crystal  symmetry  functional  absorption cross section per particle volume (C_abs/V) for a small sphere immersed in water, 400 to 700 nm [μm²/μm³]  absorption cross section per particle volume (C_abs/V) for a small sphere immersed in water, 700 to 1350 nm [μm²/μm³]
Cu9Si4Sr  I4/mcm  DFT (r2SCAN)  14  4.3
Ba3Rh2Sn4  C2/m  DFT (r2SCAN)  18  7.1
Ga2GeSb  I-42d  r²SCAN+rVV10  12  17
NiO2Rh  Pmmm  r²SCAN+U  19  4.3
In2MgY3  P4/mmm  DFT (r2SCAN)  16  3.4
AlHfNb2  P21/m  DFT (r2SCAN)  15  4.4
AuIn4IrY2  Amm2  DFT (r2SCAN)  15  5.1
Ba2Pt4Zn5  Fmmm  DFT (r2SCAN)  22  5.6
Co2GaY  R-3m  DFT (r2SCAN)  23  6.7
NbPdTa  I4mm  DFT (r2SCAN)  12  3.5
Pd3AuZn8  C2/m  DFT (r2SCAN)  22  4.6
ScHfN2  R-3m  DFT (r2SCAN)  46  2.1